A (010) film of La5RuSn2 (about 12 Å thick (on the ordered crystal's own axes), with Y for the outermost La) was studied in GGA-PBEsol, where its mean NN distance equals 2.930 angstrom, its thickness between the outermost atoms equals 10.66 angstrom and its nearest-neighbour separation between a substitutional atom and the host film equals 2.658 angstrom.
Within rev-vdW-DF2, a sheet of rhombohedral SnZnSSe (space group R3m) (1 layer) is found to have a mean NN distance of 2.500 angstrom, a thickness between the outermost atoms of 4.911 angstrom and a length of lattice vector a of 3.889 angstrom.
The (110) surface plane of tetragonal HfTi₂Zn₃ (space group P4/mmm) (8.9 Å film) was studied in r²SCAN, where its mean NN distance equals 2.715 angstrom, its z_max − z_min of the slab's atomic positions equals 6.899 angstrom and its shortest interatomic distance equals 2.683 angstrom.
Within GGA-PBEsol, the (100) surface plane of monoclinic Pt₂Pd₂Ni₅ (space group C2/m) (15.6 Å film) is found to have a mean NN distance of 2.471 angstrom, a z_max − z_min of the slab's atomic positions of 14.54 angstrom and a shortest interatomic distance of 2.344 angstrom.